Simulation summary

Compound & Symmetry & System & Theory & Theoretical band gap [eV] & measured \\
\hline
La3AlO & Pm-3m & +3.38% shear strain between [110] and [001] & r²SCAN+D3(BJ) & 0.00 & - \\
ScSbO$_4$ & No. 65 & - & hybrid DFT (HSE06) & 3.38 & - \\
Sr6AlFeO2 & Fm-3m & -1% uniaxial strain along [111] & hybrid DFT (HSE06) & 0.00 & - \\
WO$_2$ & No. 225 & biaxially strained by +0.5% in the (001) plane & DFT (r2SCAN) & 0.00 & - \\
zinc-blende BeS & F-43m & - & DFT-LDA & 2.93 & band gap 5.5 eV \\
HgPbF$_6$ & No. 148 & - & DFT-LDA & 1.25 & - \\
BaAgSi$_3$ & No. 107 & - & hybrid DFT (HSE06) & 0.00 & - \\
Hf$_4$CuZnN$_2$ & No. 187 & in the unit cell of Hf$_4$AuZnN$_2$ & HISS+SOC & 0.00 & - \\
Li$_3$PS$_4$ & No. 121 & in the unit cell of Li$_3$PSe$_4$ & hybrid DFT (HSE06) & 3.90 & - \\
YRu$_2$GeSi & No. 107 & biaxially strained by +3% in the (001) plane & hybrid DFT (HSE06) & 0.00 & - \\
In$_3$AlSbAs$_3$ & No. 25 & in the unit cell of In$_3$AlSbP$_3$ & evGW@r²SCAN & 1.23 & - \\
ordered AlAs$_{0.4}$Sb$_{0.6}$ & No. 166 & -3% biaxial strain parallel to (11$\bar{2}$0), zero out-of-plane strain & hybrid DFT (HSE06) & 0.00 & - \\